Calculated properties

r²SCAN run on ordered Ba₀.₅Ca₀.₅Te₂ [P4/nbm], substitutional Na on the Ca site (Na_Ca), 1 of 8 replaced finished: lattice constant a = 7.022 Å, lattice constant c = 8.616 Å, mean distance from the doped site to its 8 nearest neighbours = 3.391 Å, change in volume per atom = 0.093 %
MS-PBEl run on TiMo₄S₈Se₂, two-dimensional (2D) nanosheet (remark: doubtful) finished: ionization potential = 5.8 eV
HSE06 run on Ta₂W₂VC₅ [I4/mmm], (110) surface, 6.5 Å thick finished: work function = 4.0 eV
PBEsol+DMFT run on CaCu₃SiGe₃O₁₂ [R-3] finished: largest lasting moment of a d shell in the paramagnet = 0.861 μB, largest instantaneous moment of a d shell = 0.939 μB
r²SCAN run on La₂Y₂BiSb [Imma] finished: transverse speed of sound in a polycrystal = 2.229 km/s, elastic Debye temperature = 231.9 K
r2SCAN+D3(BJ)-ATM run on VInF₃ [C2/m] finished: theoretical band gap = 0.0 eV
MS0 run on Pd₃NiSi₄ [Pm], neutral Si-on-Pd antisite (Si_Pd) (site 3 of 3), 32-atom supercell, referenced to the pure elements (remark: doubtful: it includes the strain energy of another functional's geometry) finished: formation energy = 2.9 eV
SevenNet-0 (machine-learned potential) run on CaYCu₂Ga₄ [Amm2], (010) surface, 10.6 Å thick finished: surface energy = 1.0 J/m²
PBEsol run on HfRh₆Si₄ [P-6m2], substitutional Co on the Rh site (Co_Rh) (5-fold site), 1 of 18 replaced finished: density of states within about 0.4 eV of the Fermi level = 0.419 states/eV per atom
PET-OMat-S (machine-learned potential) run on NbFeNiGa [I-4m2], substitutional Zn on the Fe site (Zn_Fe), 1 of 8 replaced finished: substitution energy = 0.6 eV
rev-vdW-DF2 run on ordered SnS₀.₅Se₁.₅ [Pmn2₁], two-dimensional (2D) nanosheet, 2L (remark: doubtful) finished: ionization potential = 6.1 eV
MS1 run on K₃RbCd₂Cl₄Br₄ [Amm2] finished: volume = 33 Å³ per atom